Simulation summary

RuCu4Al2 (I4mm) was studied in GGA-PBEsol, where its volumetric mass density equals 7.593 g/cc, its average nearest-neighbor distance equals 2.534 Å, its unit-cell parameter a equals 2.681 Å, its length of lattice vector c equals 24.90 Å and its average nearest-neighbor distance at the 12-coordinate Ru site equals 2.632 Å. La4Ag2PbGa (#166) was studied in r²SCAN, where its volumetric mass density equals 7.556 g/cc, its average nearest-neighbor distance equals 3.252 Å, its unit-cell parameter a equals 5.458 Å, its length of lattice vector c equals 26.79 Å and its average nearest-neighbor distance at the 14-coordinate Pb site equals 3.596 Å. Hg2CdTe3 (#139) was studied in r²SCAN, where its volumetric mass density equals 8.771 g/cc, its average nearest-neighbor distance equals 3.027 Å, its unit-cell parameter a equals 4.281 Å, its length of lattice vector c equals 18.52 Å and its average nearest-neighbor distance at the 6-coordinate Cd site equals 3.031 Å. V2GaSi (#194) was studied in r²SCAN, where its volumetric mass density equals 5.537 g/cc, its average nearest-neighbor distance equals 2.420 Å, its unit-cell parameter a equals 3.313 Å, its length of lattice vector c equals 12.60 Å and its average nearest-neighbor distance at the 6-coordinate Si site equals 2.358 Å. PbZn3SSe3 (#156) was studied in HSE06, where its volumetric mass density equals 5.487 g/cc, its average nearest-neighbor distance equals 2.492 Å, its unit-cell parameter a equals 4.019 Å, its length of lattice vector c equals 14.55 Å and its average nearest-neighbor distance at the 4-coordinate Zn site equals 2.457 Å. SnSi2O6 (#21) (33% unlike-species pairs, C222 ordering) was studied in r²SCAN, where its volumetric mass density equals 3.151 g/cc, its average nearest-neighbor distance equals 1.682 Å, its unit-cell parameter a equals 5.149 Å, its b equals 9.116 Å and its length of lattice vector c equals 12.17 Å. Within r²SCAN, ordered Sn1.25Si0.75Pb (#156) is found to have a volumetric mass density of 6.311 g/cc, an average nearest-neighbor distance of 2.717 Å, a unit-cell parameter a of 4.507 Å, a length of lattice vector c of 22.53 Å and an average nearest-neighbor distance at the 4-coordinate Pb site of 2.823 Å. Within GGA-PBEsol, Pd2PtNi9 (P4/mmm) is found to have a volumetric mass density of 11.19 g/cc, an average nearest-neighbor distance of 2.537 Å, a unit-cell parameter a of 3.590 Å, a length of lattice vector c of 10.78 Å and an average nearest-neighbor distance at the 12-coordinate Pd site of 2.539 Å.